{"compound": "hexagonal BN", "system": "(C_B + H_i) complex, at the measured lattice, charge +1, spin 1/2, about C3v symmetry, nucleus: B with 3 N at 1.44 to 1.47 Å, 2.37 Å from the atom with the most spin, mean of 3 alike", "method": "r²SCAN on HSE06 geometries", "remark": "this charge is never the stable one; in a test radical the isotropic part was over 25% off the all-electron value", "¹¹B Fermi contact term A_iso [MHz]": -3.23, "axial part b of the boron-11 hyperfine tensor (where A∥ = a + 2b) [MHz]": 0.73}